| Crystal | Space group | Theory | ΔE<sub>f</sub> [eV per atom] |
|---|---|---|---|
| Sc<sub>2</sub>VCo<sub>2</sub> | #15 | r2SCAN | -0.1 |
| LaSc<sub>2</sub>O<sub>2</sub>N | #164 | r2SCAN | -2.8 |
| C<sub>12</sub>H<sub>13</sub>NO<sub>5</sub> | #2 | r2SCAN+rVV10 | -0.4 |
| ordered CuI<sub>0.5</sub>Cl<sub>1.5</sub> | #6 | r2SCAN+rVV10 | -0.6 |
| Pd3Pt | P-6m2 | r2SCAN | 0.0 |
| SrMgF4 | P21/c | r2SCAN | -4.0 |
| KLi<sub>2</sub>Cu<sub>3</sub>As<sub>2</sub> | #166 | r2SCAN | -0.4 |
| CoIr2Pd | R-3m | r2SCAN | 0.1 |